Calculated properties

Ru2ZnO6 [P42/mnm], (100) surface plane, film thickness 9.1 Å; r2SCAN; E_surf: 1.19 J m-2
Hf2MnB2 [P4/mbm], (101) surface, 7.3 Å film; HSE06 (remark: doubtful: it includes the strain energy of another functional's geometry); E_surf: 2.72 J m-2
L21 ScCu2Al, (110) surface plane, film thickness 6.5 Å; MACE-MPA-0 (machine-learned potential); E_surf: 1.40 J m-2
V2GaC [P63/mmc], (10-10) surface, 12.6 Å film; HISS (remark: doubtful: it includes the strain energy of another functional's geometry); E_surf: 3.29 J m-2
Y3IrAu2In3 [P-62m], (10-10) surface plane, film thickness 19.8 Å; LDA (VWN) (remark: doubtful: it includes the strain energy of another functional's geometry); E_surf: 1.46 J m-2
Ca3Pd2Au [P4/mmm], (110) surface plane, film thickness 4.9 Å; HSE06 (remark: doubtful: it includes the strain energy of another functional's geometry); E_surf: 0.63 J m-2
YSc2PtGa3Ge2 [Amm2], (010) surface plane, film thickness 17.8 Å; r2SCAN+SOC (remark: doubtful: it includes the strain energy of another functional's geometry); E_surf: 0.89 J m-2
LaNi2GeN [Cmcm], (100) surface plane, film thickness 5.5 Å; PET-OMat-S (machine-learned potential); E_surf: 1.43 J m-2
YTi2Co3 [P4/mmm], (110) surface plane, film thickness 6.3 Å; r2SCAN+rVV10; E_surf: 1.98 J m-2
Sc3AsTe [P21/m], (100) surface plane, film thickness 12.8 Å; r2SCAN+SOC; E_surf: 0.97 J m-2
Ta2Nb2CN3 [P-3m1], (11-20) surface plane, film thickness 4.6 Å; HSE06 (remark: doubtful: it includes the strain energy of another functional's geometry); E_surf: 2.69 J m-2
KCaBr3 [R-3], (10-11) surface plane, film thickness 12.5 Å; LDA (remark: doubtful: it includes the strain energy of another functional's geometry); E_surf: 0.28 J m-2
MoNi5 [P-62m], (10-10) surface plane, film thickness 11.3 Å; EAM (force field); E_surf: 1.83 J m-2
LaPd5Ag2 [I4/mmm], (100) surface plane, film thickness 4.2 Å; PBEsol; E_surf: 1.40 J m-2
Ag3Cu2 [P4/nmm], (101) surface, 11.2 Å film; AM05 (remark: doubtful: it includes the strain energy of another functional's geometry); E_surf: 1.45 J m-2
Fe2Pd6Ag [C2/m], (001) surface plane, film thickness 7.6 Å; r2SCAN; E_surf: 1.88 J m-2
Hf2CuIn [I4/mmm], (100) surface plane, film thickness 6.6 Å; PET-OMat-S (machine-learned potential); E_surf: 1.49 J m-2
HfFe4Ge2 [P42/mnm], (100) surface plane, film thickness 3.5 Å; HSE06 (remark: doubtful: it includes the strain energy of another functional's geometry); E_surf: 1.72 J m-2
Ru2Ni2Cu3 [R3m], (11-20) surface plane, film thickness 3.9 Å; PBEsol; E_surf: 2.52 J m-2
Zr2VMnGe2 [P-4m2], (001) surface plane, film thickness 14.1 Å; r2SCAN (remark: doubtful: it includes the strain energy of another functional's geometry); E_surf: 2.00 J m-2
LiCNS [Pnma], (010) surface plane, film thickness 5.4 Å; HSE06; E_surf: 0.08 J m-2
AuSn [Pnma], (100) surface plane, film thickness 13.0 Å; r2SCAN; E_surf: 0.67 J m-2
NiAu4 [I4/m], (110) surface plane, film thickness 13.4 Å; PBEsol; E_surf: 1.40 J m-2
AlBN2 [P-4m2], (100) surface plane, film thickness 9.8 Å; r2SCAN; E_surf: 2.00 J m-2